| compound | space group | system | functional | remark | result |
|---|---|---|---|---|---|
| NO-covered Al/Cu-terminated θ-CuAl2(101) surface | - | slab cell with a surface area of 1.41 nm² | rev-vdW-DF2 | not checked against measurements; the surface itself rearranges | adsorption energy per adsorbate averaged over the adlayer, 4.3 per square nanometre, negative if bound -2.93 eV; adsorption energy per adsorbate averaged over the adlayer, 5.7 per square nanometre, negative if bound -2.83 eV |
| nickel disilicide | Fm-3m, #225 | Co impurity, rich limits from the elemental reference phases or the onset of spontaneous vacancy formation, neglecting secondary compound phases | PBEsol on r2SCAN geometries | the same calculation in r2SCAN missed its lab check; this route is in doubt | equilibrium activation energy Q for diffusion via Ni vacancies in the Ni-rich limit, measured from its lowest-energy site 6.39 eV; activation energy for Si-vacancy-mediated diffusion at equilibrium under Ni-rich conditions, referenced to the most stable site 1.71 eV; activation energy for Ni-vacancy-mediated diffusion at equilibrium under Si-rich conditions, referenced to the most stable site 4.85 eV; equilibrium activation energy Q for diffusion via Si vacancies in the Si-rich limit, measured from its lowest-energy site 4.24 eV |
| overall reaction Ni(CH2CHCH2)2(g) + 12 N2O(g) → Ni(s) + 6 CO2(g) + 5 H2(g) + 12 N2(g) | - | - | rev-vdW-DF2 | this method missed its lab check, putting depositions too far uphill | reaction energy without zero-point or thermal corrections -27.84 eV; Gibbs free energy of reaction at 200 °C and 1 bar partial pressure of each gas -35.61 eV; Gibbs free energy of reaction at 300 °C and 1 bar partial pressure of each gas -36.95 eV; Gibbs free energy of reaction at 400 °C and 1 bar partial pressure of each gas -38.32 eV |
| diamond (carbon) | - | S–O complex (S_C–O_C), charge +1, spin 1/2, about Cs symmetry, nucleus: C with 4 C at 1.48 to 1.55 Å, 1.48 Å from the atom with the most spin, mean of 2 alike | DD-PBE0 on HSE06 geometries | - | isotropic HFCC for ¹³C -26.1 MHz; b(¹³C) (where A∥ = a + 2b) 1.35 MHz; net spin within the atom's Voronoi cell 0.001 electrons |
| reaction TiCpCl3(g) + 7/2 SiHCl3(g) + 6 H2(g) → TiSi2(s) + 3/2 SiCl2(g) + 5/2 C2H4(g) + 21/2 HCl(g) | - | - | rev-vdW-DF2 | this method missed its lab check, putting depositions too far uphill | reaction energy without zero-point or thermal corrections 10.83 eV; Gibbs free energy of reaction at 200 °C and 1 bar partial pressure of each gas 7.82 eV; Gibbs free energy of reaction at 300 °C and 1 bar partial pressure of each gas 7.15 eV; Gibbs free energy of reaction at 400 °C and 1 bar partial pressure of each gas 6.50 eV |
| reaction Sc(Me-amd)Cp2* → Sc(Me-amd)(Cp)* + (Cp)* on Al/Sc-terminated Al3Sc(111) precovered with 6.9 H per nm² | - | 2.03 nm² cell, Me-amd: N,N'-dimethylacetamidinate | optB88-vdW//rev-vdW-DF2 | the same calculation in rev-vdW-DF2 missed its lab check on clean surfaces' barriers; the search may have missed a lower arrangement of the layer; the barrier may be far too high, as the top wasn't joined to the reactant; any barrier to entering the layer is left out; no saddle, as the path falls straight to the products | peak energy of the proposed reaction pathway with respect to the gaseous reactant -0.41 eV |
| Si–O bond cleavage in water of the SiON model cluster Si(NH2)(OH)2–OSiH3 by OH⁻ accompanied by N(CH3)4⁺ | - | associative reaction path, 1 M etchant as a preformed complex, 3 added explicit waters | ωB97M-V/C-PCM//B3LYP-D4 | this method missed its lab check; the change with temperature is unreliable | log10(k_Eyring/s⁻¹) per bond at 80 °C with 1 mol/L pre-associated etchant 5.8 |
| HF attack on the germanium model cluster GeH2(GeH3)-GeH3 with Ge–Ge bond rupture in aqueous solution | - | 6 additional explicit water molecules, 1 M etchant, direct pathway without adduct formation | r2SCAN-D4/SMD//B3LYP-D4 | this method missed its lab check | Gibbs energy change ΔG for forming the prereaction complex from the separated reactants at 25 °C 23.8 kJ mol⁻¹; relative free energy of the transition state with respect to the separated reactants, Ge-F forms, Ge-Ge breaks and H transfers, 25 °C 152.4 kJ mol⁻¹; product-complex free energy at 25 °C, referenced to the free reactants 50.6 kJ mol⁻¹ |
| decomposition of SiHCl3* to SiHCl2* + Cl* over silicon-terminated tetragonal MoSi2(112) with preadsorbed bromine (6.5 atoms/nm²) | - | slab cell with a surface area of 1.24 nm² | rev-vdW-DF2 | this method missed its lab check on clean surfaces' barriers; the layer has a lower arrangement that the search missed; the barrier may be too high, as the path starts above the reactants' lowest state; the surface itself rearranges; counts from the reactant's rearranged layer; the top may be too high, as its layer is in a higher form than the reactant's; it binds differently on the clean surface | ΔE_TS relative to the clean surface (gas-phase reference for both) 1.69 eV |
| interstitial H near the interface of pseudomorphic Ge on Si(001) | - | 7.3 Å into the Ge from interface 1, bonded to 2 Ge at charge +1, bonded to 1 Ge at charge -1 | HISS | one site in one model; one charge is only metastable; a charge may be bound only by the small cell; the same calculation in HSE06 missed its lab check | E_t − E_v (0/-1), Ge -0.01 eV |
| near-interfacial O_i defect in an a-HfO2/a-InGa3Zn2O8 stack | - | 0.2 Å into the amorphous InGa3Zn2O8 from interface 1, bonded to 1 Hf + 1 O + 1 Zn at charge 0, bonded to 1 Hf + 1 In + 1 Zn at charge -2, Fermi level at the VBM of amorphous InGa3Zn2O8, against O2 molecules | HISS | one site in one model; not checked against measurements | defect formation energy in charge state -1 3.52 eV |
| wurtzite gallium mononitride | P63mc, #186 | P–Li complex (P_N–Li_Ga), charge -1, spin 1/2, about C3v symmetry, nucleus: P with 3 Ga at 2.24 Å and 1 Li at 2.37 Å, part of the defect and with the most spin | PBEsol on HSE06 geometries | - | net spin within the atom's Voronoi cell 0.417 electrons |